Computed values

the reaction Si2Cl6* → 2 SiCl3* on Si-terminated C54-TiSi2(111) precovered with 8.8 Si per nm² (surface cell area 1.36 nm²) was studied in rev-vdW-DF2 (remark: DFT didn't follow the whole path), where its length of the breaking Si-Si bond at the TS equals 3.14 Å, its magnitude of the imaginary vibrational wavenumber at the saddle point, slab kept rigid equals 74 cm^-1, its net Bader charge of the adsorbate at the transition state equals -0.58 e and its ΔZPE‡ (forward) equals -0.05 eV.